monoclinic MnFeSiN$_{3}$ in Cc / r2SCAN / energy by which the lowest altermagnetic ordering is favored over its best non-AM competitor: 3.1 meV per magnetic atom / average altermagnetic (AM) splitting of opposite-spin bands: 0.053 eV / maximum altermagnetic splitting ΔE$_{max}$: 0.24 eV
orthorhombic Ca$_{2}$Mn$_{2}$SbAs$_{3}$ in Imm2 / r2SCAN+rVV10 / energy by which the lowest altermagnetic ordering is favored over its best non-AM competitor: 1.7 meV per magnetic atom / average altermagnetic (AM) splitting of opposite-spin bands: 0.006 eV / maximum altermagnetic splitting ΔE$_{max}$: 0.10 eV
monoclinic LiFe$_{2}$OF$_{5}$ in Cm / PBE+U / energy by which the lowest altermagnetic ordering is favored over its best non-AM competitor: 30.2 meV per magnetic atom / average altermagnetic (AM) splitting of opposite-spin bands: 0.096 eV / maximum altermagnetic splitting ΔE$_{max}$: 0.41 eV
rhombohedral indium vanadium iodide InVI$_{3}$ in R3c / r2SCAN / energy by which the lowest altermagnetic ordering is favored over its best non-AM competitor: 2.8 meV per magnetic atom / maximum altermagnetic splitting ΔE$_{max}$: 0.10 eV
tetragonal thorium iron silicide ThFeSi in I4$_{1}$md / PBE / energy by which the lowest altermagnetic ordering is favored over its best non-AM competitor: 13.9 meV per magnetic atom / average altermagnetic (AM) splitting of opposite-spin bands: 0.091 eV / maximum altermagnetic splitting ΔE$_{max}$: 0.41 eV / transport spin polarization for the optimal current direction: 21 %
tetragonal cesium beryllium manganese selenide Cs$_{2}$BeMn$_{2}$Se$_{4}$ in P4$_{2}$/nnm / r2SCAN / energy by which the lowest altermagnetic ordering is favored over its best non-AM competitor: 0.0 meV per magnetic atom / average altermagnetic (AM) splitting of opposite-spin bands: 0.085 eV / maximum altermagnetic splitting ΔE$_{max}$: 0.49 eV
orthorhombic sodium copper chloride NaCuCl$_{3}$ in Pnma / r2SCAN / energy by which the lowest altermagnetic ordering is favored over its best non-AM competitor: 2.1 meV per magnetic atom / average altermagnetic (AM) splitting of opposite-spin bands: 0.010 eV / maximum altermagnetic splitting ΔE$_{max}$: 0.10 eV
orthorhombic manganese tin sulfide Mn$_{2}$SnS$_{4}$ in Cmmm / r2SCAN / energy by which the lowest altermagnetic ordering is favored over its best non-AM competitor: 0.6 meV per magnetic atom / average altermagnetic (AM) splitting of opposite-spin bands: 0.079 eV / maximum altermagnetic splitting ΔE$_{max}$: 0.33 eV
orthorhombic titanium iron arsenide Ti$_{4}$Fe$_{2}$As$_{3}$ in Amm2 / PBE / energy by which the lowest altermagnetic ordering is favored over its best non-AM competitor: 1.0 meV per magnetic atom / average altermagnetic (AM) splitting of opposite-spin bands: 0.058 eV / maximum altermagnetic splitting ΔE$_{max}$: 0.37 eV / transport spin polarization for the optimal current direction: 8 %
rhombohedral thallium cobalt chloride TlCoCl$_{3}$ in R$\bar{3}$c / r2SCAN+U / energy by which the lowest altermagnetic ordering is favored over its best non-AM competitor: 21.6 meV per magnetic atom
monoclinic NiIrPS$_{3}$ in P2$_{1}$ / r2SCAN+rVV10 / energy by which the lowest altermagnetic ordering is favored over its best non-AM competitor: 8.8 meV per magnetic atom / average altermagnetic (AM) splitting of opposite-spin bands: 0.117 eV / maximum altermagnetic splitting ΔE$_{max}$: 0.40 eV
rhombohedral manganese titanium oxide MnTiO$_{3}$ in R3c / r2SCAN+U / energy by which the lowest altermagnetic ordering is favored over its best non-AM competitor: 1.1 meV per magnetic atom